Calculated properties

monoclinic RbKNaH3 [P21/m]
functional: r²SCAN
field gradient Vzz (Rb): 3.03 ×10²¹ V/m²
field gradient's asymmetry (Rb): 0.50
quadrupole coupling size (Rb): 9.78 MHz
highest NQR line (Rb): 5.09 MHz
field gradient Vzz (K): -0.97 ×10²¹ V/m²
field gradient's asymmetry (K): 0.11

trigonal magnesium bromide [P-3m1]
functional: r2SCAN+rVV10
field gradient Vzz (Mg): 0.112 ×10²¹ V/m²
field gradient's asymmetry (Mg): 0.00
quadrupole coupling size (Mg): 0.539 MHz
highest NQR line (Mg): 0.162 MHz
field gradient Vzz (Br): -3.31 ×10²¹ V/m²
field gradient's asymmetry (Br): 0.00

monoclinic BaGa2SiO6 [C2/c]
functional: r²SCAN
field gradient Vzz (Ba): -17.2 ×10²¹ V/m²
field gradient's asymmetry (Ba): 0.71
quadrupole coupling size (Ba): 98.2 MHz
highest NQR line (Ba): 53.1 MHz
field gradient Vzz (Ga): -7.73 ×10²¹ V/m²
field gradient's asymmetry (Ga): 0.98

monoclinic Na3Y2MnS6 [C2/m]
functional: r²SCAN
field gradient Vzz (Y): -2.98 ×10²¹ V/m²
field gradient's asymmetry (Y): 0.72
field gradient Vzz (Mn): 3.32 ×10²¹ V/m²
field gradient's asymmetry (Mn): 0.12
quadrupole coupling size (Mn): 26.5 MHz
highest NQR line (Mn): 7.92 MHz

Ba2Sr3Sb4 [P21/c]
functional: r2SCAN+rVV10
field gradient Vzz (Ba): -8.19 ×10²¹ V/m²
field gradient's asymmetry (Ba): 0.75
quadrupole coupling size (Ba): 46.8 MHz
highest NQR line (Ba): 25.5 MHz

PdCuAuGa [Pmmm]
functional: r²SCAN
field gradient Vzz (Pd): -7.22 ×10²¹ V/m²
field gradient's asymmetry (Pd): 0.37
quadrupole coupling size (Pd): 115 MHz
highest NQR line (Pd): 33.7 MHz
field gradient Vzz (Cu): -3.24 ×10²¹ V/m²
field gradient's asymmetry (Cu): 0.14

tetragonal Zr2AgAu [P4mm]
functional: r²SCAN
field gradient Vzz (Ag): -4.57 ×10²¹ V/m²
field gradient's asymmetry (Ag): 0.00

trigonal Ce2PH2Cl [P-3m1]
functional: r²SCAN
field gradient Vzz (Cl): 2.19 ×10²¹ V/m²
field gradient's asymmetry (Cl): 0.02
quadrupole coupling size (Cl): 4.32 MHz
highest NQR line (Cl): 2.16 MHz